Computed values

sulvanite Cu₃NbS₄ (space group P-43m) | r2SCAN meta-GGA | elastic constant C11: 100 GPa | elastic constant C12: 14.6 GPa | elastic constant C44: 20.4 GPa
SrAu2Ga5 (space group C2/m) | r2SCAN meta-GGA | elastic constant C46: -10.7 GPa
CaCu3Sn4O12 (space group Im-3) | r2SCAN meta-GGA | elastic constant C11: 353 GPa | elastic constant C12: 125 GPa | elastic constant C44: 85.0 GPa
NdNiSi₂ (space group Cmcm) | r2SCAN meta-GGA | elastic constant C44: 94.1 GPa | elastic constant C55: 70.8 GPa | elastic constant C66: 88.5 GPa
Ca₂Cu₃AlGe₄ (space group P-4m2) | r2SCAN meta-GGA | elastic constant C11: 138 GPa | elastic constant C12: 55.8 GPa | elastic constant C13: 52.5 GPa | elastic constant C33: 170 GPa | elastic constant C44: 48.1 GPa | elastic constant C66: 43.8 GPa
Ti₃NiPt₂ (space group Cmmm) | r2SCAN meta-GGA | elastic constant C44: 101 GPa | elastic constant C55: 106 GPa | elastic constant C66: 120 GPa
La3PN (space group P21/m) | r²SCAN+rVV10 | elastic constant C46: -3.2 GPa
SnF₃ (space group C2/c) | r2SCAN meta-GGA | elastic constant C46: 14.9 GPa
RaAu₂F₁₂ (space group P-4m2) | r²SCAN+rVV10 (remark: elastically unstable) | elastic constant C11: 19.0 GPa | elastic constant C12: 20.5 GPa | elastic constant C13: 13.3 GPa | elastic constant C33: 28.6 GPa | elastic constant C44: 4.4 GPa | elastic constant C66: 10.0 GPa
LiSH·H₂O (space group C2/m) | r²SCAN+rVV10 | elastic constant C46: 5.8 GPa
TaNb₆Al (space group Cmmm) | r2SCAN meta-GGA | elastic constant C44: 48.7 GPa | elastic constant C55: 34.0 GPa | elastic constant C66: 49.4 GPa
Ti₇Zn₂In₃ (space group Fmmm) | r2SCAN meta-GGA | elastic constant C44: 81.9 GPa | elastic constant C55: 12.1 GPa | elastic constant C66: 82.2 GPa
BaCa₂YPd (space group P4/mmm) | r2SCAN meta-GGA | elastic constant C11: 47.9 GPa | elastic constant C12: 17.1 GPa | elastic constant C13: 18.0 GPa | elastic constant C33: 66.8 GPa | elastic constant C44: 15.9 GPa | elastic constant C66: 10.3 GPa
Y₂Ni₃PdAs₄ (space group P-4m2) | r2SCAN meta-GGA | elastic constant C11: 179 GPa | elastic constant C12: 99.0 GPa | elastic constant C13: 106 GPa | elastic constant C33: 201 GPa | elastic constant C44: 51.0 GPa | elastic constant C66: 34.1 GPa
La₂Ni₂Ge (space group C2/c) | r2SCAN meta-GGA | elastic constant C44: 34.0 GPa | elastic constant C55: 29.9 GPa | elastic constant C66: 31.5 GPa | elastic constant C15: -3.1 GPa | elastic constant C25: 9.6 GPa | elastic constant C35: -1.3 GPa
Ca₃Pd₄Ga₂ (space group C2/m) | r2SCAN meta-GGA | elastic constant C11: 84.5 GPa | elastic constant C12: 51.9 GPa | elastic constant C13: 48.5 GPa | elastic constant C22: 141 GPa | elastic constant C23: 64.0 GPa | elastic constant C33: 107 GPa
CaMg₅(CO₃)(PO₄)₃(OH) (space group P-1) | r²SCAN+rVV10 | elastic constant C44: 55.6 GPa | elastic constant C55: 63.2 GPa | elastic constant C66: 56.9 GPa | elastic constant C14: -13.5 GPa | elastic constant C15: -3.1 GPa | elastic constant C16: 10.9 GPa
Y₆SiSe₅ (space group C2/m) | r2SCAN meta-GGA | elastic constant C44: 63.7 GPa | elastic constant C55: 63.7 GPa | elastic constant C66: 47.5 GPa | elastic constant C15: -21.4 GPa | elastic constant C25: 21.7 GPa | elastic constant C35: 0.8 GPa
MgCuSn2As4 (space group I-4) | r²SCAN+rVV10 | elastic constant C16: 0.0 GPa
Pd₂Au₃Al₂ (space group C2/m) | r2SCAN meta-GGA | elastic constant C11: 185 GPa | elastic constant C12: 148 GPa | elastic constant C13: 123 GPa | elastic constant C22: 190 GPa | elastic constant C23: 128 GPa | elastic constant C33: 203 GPa
Cs₂Sb₂OF₁₀ (space group P2/c) | r2SCAN meta-GGA (remark: elastically unstable) | elastic constant C44: 10.4 GPa | elastic constant C55: 7.9 GPa | elastic constant C66: -0.5 GPa | elastic constant C15: 2.7 GPa | elastic constant C25: -0.9 GPa | elastic constant C35: 0.1 GPa
InNb3O9 (space group P21) | r2SCAN meta-GGA | elastic constant C46: 10.0 GPa
Sr7Pd2Ag2 (space group Imm2) | r2SCAN meta-GGA | elastic constant C11: 41.8 GPa | elastic constant C12: 22.4 GPa | elastic constant C13: 21.3 GPa | elastic constant C22: 33.7 GPa | elastic constant C23: 16.9 GPa | elastic constant C33: 36.8 GPa
Zr₂SeS₂ (space group C2/m) | r2SCAN meta-GGA | elastic constant C11: 149 GPa | elastic constant C12: 34.4 GPa | elastic constant C13: 54.6 GPa | elastic constant C22: 150 GPa | elastic constant C23: 53.5 GPa | elastic constant C33: 123 GPa